DFT results

Task: estimate the r2SCAN result for the C–Ge complex (C$_{O}$–Ge$_{Zr}$) in m-ZrO$_{2}$ (charge +2, on the O site with 3 Zr at 2.05 to 2.16 Å, atom: Ge with 3 O at 1.90 to 2.27 Å and 1 C at 1.94 Å, part of the defect).
Answer: ground-state Bader charge of Ge 1.15 e

Task: estimate the r²SCAN on r²SCAN+rVV10 geometries result for a surface Ge atom (bonded to Cl, 2 Ge and Si; 2.0 Å below the surface's top heavy atom) of Cl/Si$_{0.5}$Ge$_{0.5}$(100)-(2×1) with two Cl per dimer, one on each atom (remark: one random arrangement of the alloy).
Answer: Bader charge on Ge in the ground state 0.43 e and Bader charge of Ge with the core hole (hole charge included) 0.08 e

Task: estimate the r2SCAN result for N at a substitutional site (N$_{Ge}$) in diamond-cubic Ge (at the measured lattice, charge -1, atom: Ge with 3 Ge at 2.46 to 2.47 Å and 1 N at 3.05 Å, 3.1 Å from the defect).
Answer: ground-state Bader charge of Ge 0.01 e and shift in the QTAIM atomic charge of Ge from its value in the defect-free crystal 0.01 e

Q: What does r²SCAN (VASP) give for Ge substituting for Al at an intrinsic stacking fault (ISF) on (111) in Al [Fm$\bar{3}$m, no. 225]?
A: The Bader charge of Ge at the site nearest the fault plane is -1.3 e, the minimum Ge–Al separation for the site nearest the fault plane is 2.825 Å, the off-center displacement of Ge at the site closest to the fault plane is 0.03 Å, the Q$_{Bader}$(Ge), far from the fault is -1.3 e, the shortest Ge–Al bond length far from the fault is 2.840 Å and the Ge off-site displacement (far from the fault plane) is 0.00 Å.